r²SCAN on r²SCAN+rVV10 geometries predicts that reacted SiH2I2 (split into H2ISi (on O and Zr) and I (on Zr)) on bare monoclinic ZrO2(-111) (coverage 0.75 per nm²) (remark: other products may be lower) has a ΔE_vac (adsorbate-covered minus adsorbate-free surface) of 0.17 eV.
LAK on r²SCAN geometries gives an O atom (bonded to 1 In, 1 Ga and 1 Zn; 3.10 Å from the defect) at an O vacancy (charge +2; the missing O was bonded to 2 In and 2 Zn; nearest metals In at 2.0 Å, Zn at 2.4 Å, In at 2.5 Å, Zn at 3.2 Å and Zn at 3.3 Å) in amorphous In-Ga-Zn-O (In:Ga:Zn = 1:1:2) (remark: such values missed their lab check; a learned potential made the glass; includes a lasting rearrangement of the glass) an electric quadrupole coupling constant C_Q of the O-17 nucleus of 4.50 MHz.
a collision-limit estimate on PBE0-D3(BJ) predicts that the gas-phase reaction Ga(OMe)3 → Ga(OMe)2 + OMe (remark: not checked against measurements) has a log10 of an upper bound on the high-pressure rate constant in s⁻¹ at 200 °C of -18.2, a log10 of an upper bound on the high-pressure rate constant in s⁻¹ at 300 °C of -11.7 and a log10 of an upper bound on the high-pressure rate constant in s⁻¹ at 400 °C of -7.1.
LDA predicts that the non-polar Pbcn phase of HfO2 with 3.12% of the cations replaced by Mn and 1.56% of the O sites vacant for charge compensation (stress-free, Hf31MnO63 SQS supercell, one configuration) (remark: not checked against measurements) has a smallest pseudocubic lattice constant of 4.891 angstrom, an intermediate-length cell edge in the pseudocubic setting of 5.146 angstrom and a longest edge of the pseudocubic cell of 5.621 angstrom.
LC-ωPBE-D3(BJ)/SMD//B3LYP-D4 gives the aqueous cleavage of the Si-N bond of Si(NH2)2(OH)-NHSiH3 (a cluster model of silicon nitride) by H2O2 (keeping its O-O bond) (microsolvated by 3 extra waters, 1 mol/L etchant, associative route, not the most favorable path found) (remark: this method missed its lab check; ωB97M-V's Si-N barriers are far below those from measured etch rates) an activation free energy at 25 °C (largest rise from the reactants or any earlier minimum) of 64.0 kJ/mol.
PBEsol on rescaled r²SCAN geometries predicts that (10-10) cleavage through a layer of interstitial N in AlN (P63mc) (hexagonal wurtzite, 1.62 nitrogen atoms per square nanometer, equivalent to 1 in 4 planar primitive cells, uncharged cell, parted where the atomic planes lie 1.79 Å apart, aluminum and nitrogen topmost on both new surfaces) (remark: not checked against measurements) has a W_sep(with N) − W_sep(pure) per N atom for rigid cleavage of -0.10 eV, a maximum traction under rigid separation (estimated at the r2SCAN peak-traction opening) of 42.2 GPa and a relative change in cohesive strength vs. the pure crystal (estimated at the r2SCAN peak-stress separation) of 0.2 %.
HSE06 predicts that an O vacancy near the interface of amorphous Al2O3 on amorphous InGaZn4O7 (5.0 Å into the amorphous InGaZn4O7 from interface 1, at a site bonded to 1 Ga + 3 Zn) (remark: one site in one model; shallow levels aren't counted; includes a wider rearrangement of the stack; a lower structure may be missing) has an equilibrium trap charge state with EF at Ev of a-InGaZn4O7 of 2 e and a thermodynamically stable charge state for EF at the a-InGaZn4O7 CBM of 0.00 e.
r²SCAN + harmonic transition-state theory predicts that an O vacancy near the interface of Al2O3 on Si(001) (1.4 Å into the amorphous Al2O3 from interface 1, the upper (001) face of Si against Al2O3, total charge +1, reaction: H in the O vacancy → the vacancy + H on a nearby anion) (remark: one path at one site in one model; only H's modes are counted; no tunnelling; not checked against measurements) has a H/D KIE for the forward step at 125 °C of 0.7 and a H/D KIE for the forward step at 400 °C of 0.9.